Simulation summary

* rhombohedral BaTiO3 (R3m), Fe on Ba's site: HSE distance from the Fe atom to its nearest neighbour, O (charge -2) 2.04 Å, displacement of the Fe atom from the lattice site (charge -2) 1.16 Å
* magnesium aluminate spinel (Fd-3m, No. 227), substitutional Fe impurity at the Al site: DD-RSH-CAM distance from the Fe atom to its nearest neighbour, O (charge +2) 1.89 Å, displacement of the Fe atom from the lattice site (charge +2) 0.00 Å, distance from the Fe atom to its nearest neighbour, O (charge +1) 1.89 Å, displacement of the Fe atom from the lattice site (charge +1) 0.00 Å, distance from the Fe atom to its nearest neighbour, O (charge 0) 2.00 Å, displacement of the Fe atom from the lattice site (charge 0) 0.00 Å
* tausonite (strontium titanate), substitutional Fe impurity at the Sr site: DD-RSH-CAM distance from the Fe atom to its nearest neighbour, O (charge -2) 2.05 Å, displacement of the Fe atom from the lattice site (charge -2) 1.03 Å